Calculations on a (001) film of Pd8Al (about 8 Å thick) with hybrid DFT (HSE06) yield a work function of 5.0 eV.
Calculations on tetragonal AuIn<sub>2</sub>Pd<sub>2</sub> (100) in P4/mbm (7.4 Å film) with DFT (r2SCAN) yield an average DOS within approximately ±0.2 eV of the Fermi level of 0.361 states/eV per atom.
Calculations on trirutile Cr<sub>2</sub>O<sub>6</sub>W (100) (4.6 Å film) with DFT (r2SCAN) (remark: not the ground state) yield a largest single-site spin moment (m<sub>max</sub>) of 2.423 μ_B.
Calculations on monoclinic HfMoN<sub>6</sub>Zr<sub>4</sub> in Pm with hybrid DFT (HSE06) yield an average DOS within approximately ±0.4 eV of the Fermi level of 0.311 states/eV per atom.
Calculations on a gallium atom occupying a nickel lattice site in tetragonal AuMnNiPd in I-4m2 (1 in 8) with PBEsol+DMFT yield a largest paramagnetic-state d-shell local moment at long times of 3.842 μ_B and a largest unscreened (instantaneous) d-shell local moment of 3.942 μ_B.
With PET-MAD-S 1.6 (machine-learned potential), we obtain for hexagonal AlCTaZr in P6<sub>3</sub>mc an E<sub>form</sub> of -0.7 eV per atom.
With HISS, we obtain for monoclinic CaO<sub>4</sub>Sr (010) in C2/m (7.1 Å film) an ionisation energy of 5.1 eV.
Calculations on Ga substituting for Al in Ti7Al in Fm-3m (1 in 4) with hybrid DFT (HSE06) yield an average DOS within approximately ±0.4 eV of the Fermi level of 0.988 states/eV per atom.
With hybrid DFT (HSE06), we obtain for a copper atom occupying a tin lattice site in rock-salt SeSn (1 in 16) (remark: doubtful: it includes the strain energy of another functional's geometry) an energy of substitution of 0.4 eV.
Calculations on a 2D sheet of rhombohedral MgO<sub>6</sub>Si<sub>2</sub>Sn in R3 (1 layer) with HSE06+D3 (remark: doubtful) yield a hole effective mass (harmonic mean over directions) of 6.407 m₀.
Calculations on tetragonal Bi<sub>4</sub>SeY<sub>5</sub> (100) in I4/m (14.5 Å film) with DFT (r2SCAN) yield a calculated band gap of 0.0 eV.
Calculations on rhombohedral Mg<sub>2</sub>S<sub>3</sub>Te<sub>2</sub>Zn<sub>3</sub> (11-20) in R3m (4.1 Å film) with MS1 yield an E<sub>vac</sub> − E<sub>CBM</sub> of 2.7 eV.
Calculations on triclinic Al<sub>7</sub>CaCu<sub>4</sub>Pb in P1 (far pair) with DFT-PBEsol (remark: doubtful: the reference from which the result counts may be unsound) yield a pair interaction energy E<sub>int</sub> (negative values indicate attraction) of 0.147 eV.
Calculations on monoclinic CaI<sub>4</sub>Tl<sub>2</sub> (100) in C2/m (13.0 Å film) with TM (remark: doubtful: the cells may differ in a second way, such as a distortion that only some of them made, so their differences needn't come from the stated change) yield an E<sub>vac</sub> − E<sub>CBM</sub> of 3.0 eV.
With r2SCAN+rVV10, we obtain for a germanium atom occupying a nickel lattice site in orthorhombic MgNi<sub>2</sub>O<sub>4</sub> in Cmcm (1 in 12) an average DOS within approximately ±0.4 eV of the Fermi level of 0.159 states/eV per atom, a spin polarisation near the Fermi level of 93.58 %, a net μ<sub>spin</sub> per cell of 12 μ_B and a largest single-site spin moment (m<sub>max</sub>) of 1.324 μ_B.
With HSEsol, we obtain for tetragonal BiNPr<sub>2</sub> in P4/nmm a largest single-site spin moment (m<sub>max</sub>) of 1.925 μ_B.
With N12, we obtain for the (100) surface of CoPtCu in I4mm (10.6 Å film) (remark: doubtful: it includes the strain energy of another functional's geometry) a surface energy γ of 2.1 J/m2.
Calculations on As substituting for S (site 2 of 3) in Mg2Pb4S3Se3 in P1 (1 in 6) with GAM (remark: doubtful: it includes the strain energy of another functional's geometry) yield an energy of substitution of 1.9 eV.
Calculations on monoclinic BiO<sub>2</sub> (001) in C2/c (6.6 Å film) with SevenNet-0 (machine-learned potential) yield a surface energy γ of 0.6 J/m2.
With DFT (r2SCAN), we obtain for Ce substituting for La in LaIrH6 in R-3m (1 in 4) (remark: doubtful) a net μ<sub>spin</sub> per cell of 1 μ_B and a largest single-site spin moment (m<sub>max</sub>) of 0.983 μ_B.
Calculations on a bismuth atom occupying a tin lattice site (site 5 of 5) in monoclinic Ge<sub>3</sub>Si<sub>4</sub>Sn<sub>5</sub> in Pm (1 in 10) with rMS-RPBEl yield an average DOS within approximately ±0.4 eV of the Fermi level of 0.186 states/eV per atom.
Calculations on a cobalt atom occupying a silver lattice site in trigonal Ag<sub>2</sub>KRbTe<sub>2</sub> in P-3m1 (1 in 8) with DFT-PBEsol (remark: doubtful: the run may have ended in a false, metastable or unconverged electronic or spin state) yield a calculated electronic gap between occupied and empty levels of 0.000 eV.
With DFT (r2SCAN), we obtain for monoclinic LaRuSn (001) in C2/m (5.0 Å film) a calculated band gap of 0.0 eV.
With DFT (LDA), we obtain for a neutral Se-on-Hg antisite in HgSe in Pnma (32-atom cell) a calculated electronic gap between occupied and empty levels of 0.146 eV.